DFT results

crystal, space group, system, functional, calculated VBM–CBM gap [eV], experimental value
half-Heusler SnRhTa, -, (001)-plane biaxial strain: +4.5%, WC, 0.7, -
ZrAgGa, Amm2, -, MS-B86bl, 0.0, -
rhombohedral Nb₂B (niobium boride), "R3m, No. 160", -, GGA-PBEsol, 0.0, -
NbZr3, Pmm2, -, SOGGA, 0.0, -
Cs4BaSr3Bi4, I-42m, -0.8% biaxial strain in the (001) plane, PBEsol+D3(BJ), 0.7, -
hexagonal CrCoGe (chromium cobalt germanide), "P6₃/mmc, No. 194", -, HSE, 0.0, -
tetragonal Ta₂VC₃ (tantalum vanadium carbide), "P4/nmm, No. 129", -, GGA-PBEsol, 0.0, -
wurtzite CdS, -, (0001)-plane biaxial strain: +3%, HSE, 2.1, unstrained CdS (P63mc): band gap 2.4 eV (bulk)